Simulation summary

According to hybrid DFT (HSE06), Ba2HFCl2 (space group P-4m2) has a calculated band-gap energy of 5.09 eV. At the PBE0@PBE level, LuTe2Tl (space group R-3m, no. 166) shows a calculated E_g (direct) of 2.593 eV. According to DFT (r2SCAN), AlCuNbPt (space group F-43m, no. 216) has a single-crystal elastic constant C44 of 69.12 GPa and a VRH Poisson's ratio of 0.417. According to hybrid DFT (HSE06), ClH2LuO2 (space group P21/m, no. 11) has an E_f of -2.17 eV atom⁻¹. At the MVS level, Al2F6MoNa (space group Fm-3m, no. 225) (cell parameters taken from NaMoTl2F6) shows a maximum local spin moment of 2.588 μ_B. At the WC level, N4Ti3Zr (space group I4/mmm, no. 139) shows a calculated band-gap energy of 0.00 eV. At the SevenNet-l3i5 (machine-learned potential) level, CeClTe (space group P4/nmm, no. 129) shows a volume per atom of 27.8 Å³ per atom. At the revTPSS level, Mo2SnTi (space group Ama2, no. 40) (remark: doubtful: it includes the strain energy of another functional's geometry) shows an E_f of -0.26 eV atom⁻¹. At the DFT-PBEsol level, Cs2HgP2Rb2 (space group R-3m, no. 166) (remark: doubtful) shows an average ε_∞ of 5.294, a direction-averaged lattice contribution to the thermal conductivity at room temperature of 0.605 W/m-K, a κ_L perpendicular to c at room temperature of 0.617 W/m-K, a c-axis lattice thermal conductivity at room temperature of 0.582 W/m-K, a mean κ_lat of the monoisotopic crystal at room temperature of 0.606 W/m-K and a long-wavelength refractive index n_∞ averaged over polarisation directions of 2.301. At the vdW-DF-C09 level, MgN2Zr (space group R-3m, no. 166) shows a volume per atom of 11.5 Å³ per atom. At the MEAM (force field) level, γ′-Co3Ti (ε_biax = -1.5% in the (001) plane) shows an E_strain of 4.831 meV/atom and a mean in-plane stress σ_∥ (positive = tensile) of -4.445 GPa. According to DFT-PBEsol, thallous hexafluorophosphate (space group R-3, no. 148) has a hole eff. mass (directional harmonic avg.) of 2.276 mₑ, a polycrystalline shear modulus in the Voigt-Reuss-Hill approximation of 5.92 GPa, an aggregate Young's modulus Y (VRH) of 15.56 GPa, a single-crystal elastic constant C11 of 21.17 GPa, a single-crystal elastic constant C12 of 7.12 GPa and a single-crystal elastic constant C13 of 9.12 GPa. According to r2SCAN+D3(BJ), Ti3Sn2S5Se5 (space group P3m1) (at 4 GPa) has a volume per atom of 20.3 Å³ per atom. At the HSE06+D3 level, Cl3Te (space group Cm, no. 8) shows a d_min(Cl–first shell) of 2.365 angstrom and a maximum distance from Cl to its first-shell neighbors of 2.700 angstrom. According to DFT-PBEsol, N2OSiTi (space group I4mm, no. 107) has an E_f of -1.62 eV atom⁻¹. At the HSEsol level, Pb2MnO3 (space group Immm) (remark: not the ground state) shows a magnetization M of 0.62 Bohr magnetons per atom. According to DFT (r2SCAN), NiPdIn4 (space group P4/mmm) has a theoretical density of 8.359 g/cc, a ⟨d_NN⟩ of 2.696 angstrom, a cell parameter a of 4.422 angstrom, a length of lattice vector c of 6.343 angstrom and a mean Pd-site bond distance (CN = 8) of 2.760 angstrom. At the rVV10 level, PdSiS3 (space group C2/m) (-1.5% uniaxial strain along [010]) shows a volume per atom of 21.1 Å³ per atom. At the hybrid DFT (HSE06) level, AlBaMgPt2 (space group I-4m2, no. 119) (remark: without LO-TO splitting) shows a highest Γ-point phonon frequency of 289 cm^-1. According to DFT-PBEsol, AlAuInSc (space group Pmmm, no. 47) has a density of electronic states g(E) within roughly 0.2 eV on either side of the Fermi level of 0.432 states/eV per atom, a polycrystalline shear modulus in the Voigt-Reuss-Hill approximation of 51.12 GPa, an aggregate Young's modulus Y (VRH) of 131.0 GPa, a VRH Poisson's ratio of 0.281, an aggregate compressional wave velocity V_P of 4.421 km s⁻¹ and an aggregate shear-wave velocity V_S of 2.440 km s⁻¹. According to hybrid DFT (HSE06), ZrTi2S2Se4 (space group C2/m) (remark: doubtful: it includes the strain energy of another functional's geometry) has an E_f of -1.42 eV atom⁻¹. At the hybrid DFT (HSE06) level, CoMn7 (space group Fm-3m, no. 225) (remark: doubtful) shows a polycrystalline shear modulus in the Voigt-Reuss-Hill approximation of 36.73 GPa, an aggregate Young's modulus Y (VRH) of 87.50 GPa, a single-crystal elastic constant C11 of 65.72 GPa, a single-crystal elastic constant C12 of 37.95 GPa, a single-crystal elastic constant C44 of 68.78 GPa and a VRH Poisson's ratio of 0.191. According to MACE-MPA-0 (machine-learned potential), η-AuSn4 (space group Ccce, no. 68) (-0.8% strain applied along the [001] axis) (remark: without LO-TO splitting) has a highest Γ-point phonon frequency of 122 cm^-1. According to r2SCAN-L, hafnium monoboride (space group Cmcm, no. 63) has a volume per atom of 12.9 Å³ per atom. At the rVV10 level, CN2Re9 (space group P-62m, no. 189) shows a density of electronic states g(E) within roughly 0.4 eV on either side of the Fermi level of 0.441 states/eV per atom. According to hybrid DFT (HSE06), Ir2Ni (space group P-3m1, no. 164) has a lowest zone-centre optic mode frequency (negative when imaginary) of 95.41 cm^-1. According to DFT (r2SCAN), Cl4Rb3Tl (space group I4/mmm, no. 139) (ε_biax = +3% in the (100) plane) has a length of lattice vector c of 13.52 angstrom, a theoretical density of 3.364 g/cc, a ⟨d_NN⟩ of 3.256 angstrom, a d_min(Tl–first shell) of 3.255 angstrom, a maximum distance from Tl to its first-shell neighbors of 3.380 angstrom and an out-of-plane strain normal to (100) of -0.790 %. At the DFT (LDA) level, Hg5MnSe2Te4 (space group P3m1, no. 156) (remark: not the ground state) shows a magnetization M of 0.41 Bohr magnetons per atom. According to hybrid DFT (HSE06), KLiSnS2 (space group C2/m) (at 1 GPa) has a volume per atom of 25.6 Å³ per atom. At the r2SCAN+rVV10+SOC level, CuGeTi2 (space group P4/mmm, no. 123) (ε_biax = +0.5% in the (001) plane) shows a density of electronic states g(E) within roughly 0.2 eV on either side of the Fermi level of 0.919 states/eV per atom, an average Fermi velocity of 2.657 10⁵ m/s, an E_strain of 0.335 meV/atom and a mean in-plane stress σ_∥ (positive = tensile) of 0.619 GPa. According to r2SCAN+D4, Ba3MgO4 (space group R-3c, no. 167) has an electron effective mass of 0.55 mₑ. At the DFT (r2SCAN) level, MgO2Rb2 (space group Ibam, no. 72) shows a theoretical density of 3.982 g/cc, a ⟨d_NN⟩ of 2.320 angstrom, a cell parameter a of 6.291 angstrom, a b-axis length of 10.97 angstrom, a length of lattice vector c of 5.494 angstrom and a mean Mg-site bond distance (CN = 4) of 2.004 angstrom.